Simulation summary

At the HSE06, of the electrons alone, at long wavelengths level, cubic FeTiS (No. 216) shows an optical refractive index of 4.101 and a birefringence magnitude of 0.000.
At the r²SCAN, of the electrons alone, at long wavelengths level, tetragonal BaAgCuS₂ (No. 119) shows an optical refractive index of 2.714 and a birefringence magnitude of 0.069.
At the r²SCAN, of the electrons alone level, Na2BeZnP2 (Ibam) shows an optical refractive index of 2.689.
At the r²SCAN, of the electrons alone, at long wavelengths level, orthorhombic ZrV₂O₇ (zirconium pyrovanadate) (No. 58) shows an optical refractive index of 1.932 and a birefringence magnitude of 0.023.
At the r²SCAN, of the electrons alone, at long wavelengths level, tetragonal ScBrF₂ (No. 123) shows an optical refractive index of 1.711 and a birefringence magnitude of 0.359.
At the r²SCAN, of the electrons alone, at long wavelengths level, rhombohedral Ca₂ScSbO₆ (No. 146) shows an optical refractive index of 1.963 and a birefringence magnitude of 0.029.
According to r²SCAN, of the electrons alone, at long wavelengths, YB3O6 (C2) has an optical refractive index of 1.638 and a birefringence magnitude of 0.126.
According to r²SCAN, of the electrons alone, tetragonal Ba₂IrNbO₆ (No. 123) has an optical refractive index of 2.661 and a birefringence magnitude of 0.357.
According to r²SCAN, of the electrons alone, at long wavelengths, orthorhombic LiScS₂ (No. 65) has an optical refractive index of 2.624 and a birefringence magnitude of 0.098.
According to r²SCAN, of the electrons alone, at long wavelengths, trigonal TlTiSbO₆ (No. 149) has an optical refractive index of 2.340 and a birefringence magnitude of 0.143.
According to r²SCAN, of the electrons alone, orthorhombic LiCdVO₄ (lithium cadmium vanadate) (No. 63) has an optical refractive index of 1.954 and a birefringence magnitude of 0.072.
At the r²SCAN, of the electrons alone, at long wavelengths level, Ba2NdSbO6 (R-3) shows an optical refractive index of 2.004 and a birefringence magnitude of 0.016.
At the r²SCAN, of the electrons alone, at long wavelengths level, pyrochlore lutetium digermanate shows an optical refractive index of 2.025 and a birefringence magnitude of 0.000.
At the r²SCAN, of the electrons alone, at long wavelengths level, trigonal LaCuAsI (No. 164) shows an optical refractive index of 2.923 and a birefringence magnitude of 0.709.
At the r²SCAN, of the electrons alone, at long wavelengths level, KInO2 (I-42d) shows an optical refractive index of 1.824 and a birefringence magnitude of 0.022.
According to r²SCAN, of the electrons alone, at long wavelengths, RbNa5B6O12 (C2) has an optical refractive index of 1.536 and a birefringence magnitude of 0.105.
At the PBEsol, of the electrons alone level, LiRaCl3 (R-3c) shows an optical refractive index of 1.860 and a birefringence magnitude of 0.005.
According to r²SCAN, of the electrons alone, at long wavelengths, Cs2TlAlF6 (Fm-3m) has an optical refractive index of 1.575 and a birefringence magnitude of 0.000.
Measurements on TiO2 (phase not stated) find a refractive index of 2.7 (at 632 nm, 298 K). Measurements on TiO2 (rutile, P42/mnm) find a size of the birefringence of 0.287 (mean value). At the r²SCAN, of the electrons alone, at long wavelengths level, monoclinic TiO₂ (titanium(IV) oxide) (No. 10) shows an optical refractive index of 2.565 and a birefringence magnitude of 0.340.
According to r²SCAN, of the electrons alone, at long wavelengths, monoclinic ScTaS₄ (No. 5) has an optical refractive index of 2.820 and a birefringence magnitude of 0.921.
At the r²SCAN, of the electrons alone, at long wavelengths level, monoclinic VO₂(ClO₂) (No. 5) shows an optical refractive index of 2.106 and a birefringence magnitude of 0.563.
According to r²SCAN, of the electrons alone, at long wavelengths, tetragonal AlTaO₄ (aluminum orthotantalate) (No. 113) has an optical refractive index of 2.081 and a birefringence magnitude of 0.048.
At the r²SCAN, of the electrons alone, at long wavelengths level, tetragonal NaPdPS₄ (No. 140) shows an optical refractive index of 2.278 and a birefringence magnitude of 0.842.
At the r²SCAN, of the electrons alone, at long wavelengths level, tetragonal Li₂SrTiO₄ (No. 121) shows an optical refractive index of 1.852 and a birefringence magnitude of 0.026.
At the r²SCAN, of the electrons alone, at long wavelengths level, cubic NaTl₂BiF₆ (No. 225) shows an optical refractive index of 1.720 and a birefringence magnitude of 0.000.
According to r²SCAN, of the electrons alone, at long wavelengths, LiBaPO4 (P31c) has an optical refractive index of 1.642 and a birefringence magnitude of 0.019.
Measurements on GeS (Pnma) find a refractive index of 3.267 (at 589 nm). At the r²SCAN, of the electrons alone, at long wavelengths level, rhombohedral GeS (germanium(II) sulfide) (No. 160) shows an optical refractive index of 2.514 and a birefringence magnitude of 0.712.
At the r²SCAN, of the electrons alone level, rhombohedral LiNpO₄ (No. 166) shows an optical refractive index of 2.891 and a birefringence magnitude of 1.262.
At the r²SCAN, of the electrons alone, at long wavelengths level, cubic Rb₂HgF₄ (No. 227) shows an optical refractive index of 1.470 and a birefringence magnitude of 0.000.
At the r²SCAN, of the electrons alone, at long wavelengths level, tetragonal RaCaPb₂F₈ (No. 123) shows an optical refractive index of 1.653 and a birefringence magnitude of 0.029.
At the r²SCAN, of the electrons alone, at long wavelengths level, Rb2LiGaF6 (Fm-3m) shows an optical refractive index of 1.478 and a birefringence magnitude of 0.000.
According to r²SCAN, of the electrons alone, at long wavelengths, rhombohedral ThGeWO₇ (No. 160) has an optical refractive index of 1.589 and a birefringence magnitude of 0.022.